First-principles data

Si(CN2)2 (Pn-3m)
functional: r²SCAN shifted to the HSE06 gap
direct absorption edge (α = 10 μm⁻¹): 5.70 eV
direct absorption coefficient at 589 nm: 0.00 per μm
ideal solar cell efficiency η (thickness L = 0.5 μm, direct absorption): 0.0 %

sillenite-type Bi<sub>12</sub>SiO<sub>20</sub>
functional: r²SCAN shifted to the HSE06 gap+SOC
direct absorption edge (α = 10 μm⁻¹): 3.88 eV
direct absorption coefficient at 589 nm: 0.00 per μm
ideal solar cell efficiency η (thickness L = 0.5 μm, direct absorption): 1.3 %